DFT results

PBE run on Mg2SSe (11-20) surface [R-3m], 5.6-Å-thick slab (remark: doubtful: it includes the strain energy of another functional's geometry) finished: γ_surf = 0.9 J m⁻²
PET-OMat-S (machine-learned potential) run on PtHfSi2 (010) surface [Pmn21], 5.7-Å-thick slab finished: γ_surf = 1.4 J m⁻²
WC run on zinc-blende AlP [F-43m], (110) surface, 9.7 Å film (remark: doubtful: it includes the strain energy of another functional's geometry) finished: γ_surf = 1.0 J m⁻²
PBEsol run on SnPbSe2 (100) surface [P4/nmm], 8.7-Å-thick slab (remark: doubtful: it includes the strain energy of another functional's geometry) finished: γ_surf = 0.4 J m⁻²
LDA run on Ga2SeS (110) surface [Pmn21], 10.4-Å-thick slab (remark: doubtful: it includes the strain energy of another functional's geometry) finished: γ_surf = 0.6 J m⁻²
PBE run on C40 NbSi2 (0001) surface, 8.8-Å-thick slab finished: γ_surf = 2.2 J m⁻²
PBEsol run on AlB2N2P (100) surface [Imm2], 7.7-Å-thick slab finished: γ_surf = 1.6 J m⁻²
PBE run on IrLaSi3 (100) surface [I4mm], 8.5-Å-thick slab (remark: doubtful: it includes the strain energy of another functional's geometry) finished: γ_surf = 1.2 J m⁻²
r²SCAN run on Ti2CN (10-10) surface [R-3m], 5.2-Å-thick slab finished: γ_surf = 3.8 J m⁻²
LDA run on InSc2 (10-10) surface [P63/mmc], 17.3-Å-thick slab (remark: doubtful: it includes the strain energy of another functional's geometry) finished: γ_surf = 1.6 J m⁻²
PET-MAD-S 1.6 (machine-learned potential) run on Zn6As3BrCl2 (10-10) surface [P31m], 6.2-Å-thick slab finished: γ_surf = 0.3 J m⁻²
MACE-MPA-0 (machine-learned potential) run on epsilon-TaN (10-10) surface [P-62m], 11.9-Å-thick slab finished: γ_surf = 1.7 J m⁻²
PBE run on L21 AlFeCo2 (110) surface, 8.0-Å-thick slab (remark: doubtful: it includes the strain energy of another functional's geometry) finished: γ_surf = 2.3 J m⁻²
LDA run on PtTe2 (10-10) surface [P-3m1], 10.5-Å-thick slab (remark: doubtful: it includes the strain energy of another functional's geometry) finished: γ_surf = 0.8 J m⁻²
rigid-ion Morse (force field) run on GeZrO4 [Cmmm], (010) surface, 10.0 Å film finished: γ_surf = 2.2 J m⁻²
MACE-MPA-0 (machine-learned potential) run on rutile IrO2 (100) surface, 4.5-Å-thick slab finished: γ_surf = 1.6 J m⁻²